Calculated properties

clean AlAs(001)-c(4×4)β, reaction Ga(C2H5)3(g) → Ga(C2H5)2* + C2H5* (dissociative adsorption) at the two atoms of one dimer (bare As and bare As), the dimer is the middle one of its block, 1.28 nm² cell / r2SCAN+rVV10 (remark: this method missed its lab check on barriers; other bonds change too) / reverse activation energy: 0.61 eV
oxygen vacancy near the HfO$_2$/GaN(0001) interface, 3.0 Å into the amorphous HfO2 from interface 1, the Ga face, (0001), of GaN against HfO2, total charge +1, reaction: H in the O vacancy → the vacancy + H on a nearby anion / r2SCAN (remark: one path at one site in one model; the products have a lower arrangement; not checked against measurements) / reverse activation energy: 0.28 eV / reaction energy, ΔE: 2.72 eV
α-cristobalite SiO$_2$(101) surface with 4.9 single silanol groups/nm², reaction O-SiH2(NHtBu)* + HCOOH → O-SiH2(O2CH)* + tBuNH2 (co-reactant's ligand exchange; following O-H* + SiH2(NHtBu)2 → O-SiH2(NHtBu)* + tBuNH2; the grafted Si is bonded to one O of the surface), slab area 1.63 nm² per cell / rev-vdW-DF2//r2SCAN+rVV10 (remark: r2SCAN+rVV10 missed its lab check on barriers; a barrierless path may exist; a higher saddle may lie on the way; a lower path may exist; the by-product is still bonded; the saddle covers only a later part of the step; the saddle covers only part of the step) / E(TS) − E(adsorbed products): 0.01 eV
hydroxylated alpha-Al$_2$O$_3$ (0001) surface with 15.3 bridging OH groups per square nanometre, reaction O-AlMe2* + O3 → O-AlMe(CH2-OOOH)* (oxidant's insertion; following O-H* + AlMe3 → O-AlMe2* + CH4; the grafted Al is bonded to one O and one OH of the surface), periodic surface cell, 1.37 nm² / rev-vdW-DF2//r2SCAN+rVV10 (remark: not checked against measurements; a higher saddle may lie on the way; one determinant describes ozone poorly; other bonds change too) / reverse activation barrier, largest minimum-to-saddle rise: 2.59 eV
a Si dangling bond (backed by two O and one Si) near the interface of SiO2 on Si(111), 1.4 Å into the amorphous SiO2 from interface 1, total charge 0, reaction: Si-H + HF → Si-F + H2 / HSE06 (remark: one path at one site in one model; an end point may not be fully relaxed; the products have a lower arrangement; not checked against measurements) / reverse activation energy: 1.93 eV / reaction energy, ΔE: -0.86 eV
a-Ta$_2$O$_5$ surface, OH coverage 4.7 nm⁻², reaction O-Zr(C5H5)(NMe2)2* + H2O → O-Zr(C5H5)(NMe2)(OH)* + HNMe2 (co-reactant's ligand exchange; following O-H* + ZrCp(NMe2)3 → O-Zr(C5H5)(NMe2)2* + HNMe2; the grafted Zr is bonded to one O of the surface; one surface proton has also moved), periodic surface cell, 1.27 nm² / RPBE//r2SCAN+rVV10 (remark: r2SCAN+rVV10 missed its lab check on barriers; a barrierless path may exist; a lower path may exist; one patch of a glass that a learned potential made; other bonds change too; the starting surface has a lower form) / reverse activation barrier measured from the adsorbed final state: 1.37 eV / overall barrier height, largest energy difference between any state and a later, higher one, counting desorption: 1.09 eV
hydroxylated β-Ga$_2$O$_3$ substrate, (010) face, OH site density 5.8 nm^-2 (terminal) and 5.8 nm^-2 (bridging), reaction O-H* + ZnCl2 → O-ZnCl* + HCl (first ligand exchange), periodic surface cell, 1.37 nm² / ωB97M-V//r2SCAN+rVV10 (remark: r2SCAN+rVV10 missed its lab check on barriers; a higher saddle may lie on the way; a lower path may exist; the saddle covers only a later part of the step; the saddle covers only part of the step) / reverse activation barrier measured from the adsorbed final state: 0.67 eV
clean InAs(111)B-2×2, reaction In(CH3)3(g) → In(CH3)2* + CH3* (dissociative adsorption) at two atoms of one trimer (bare As and bare As), 1.92 nm² cell / rev-vdW-DF2//r2SCAN+rVV10 (remark: r2SCAN+rVV10 missed its lab check on barriers; other bonds change too) / reverse activation energy: 0.85 eV